Simulation summary

We ran HSE06 on stannite SnHgCu2Se4 and found that its theoretical maximum gap around the Fermi energy is 0.302 eV and its theoretical energy separation between the highest filled and lowest empty states is 0.302 eV. As measured, it has a band gap of 0.17 eV (stannite, 300 K, direct).
We ran PBEsol on a Ti dopant on a Zr site in Cu2ZrCa in P4/mmm, #123 (1 of 8 replaced) and found that its electronic DOS in a window of about ±0.4 eV centered on the Fermi energy is 0.803 states/eV per atom, its spin polarization around the Fermi energy is 1.99 %, its total spin moment ms of the cell is 1.645 μ_B and its largest local spin magnetic moment μ_spin is 0.246 μ_B.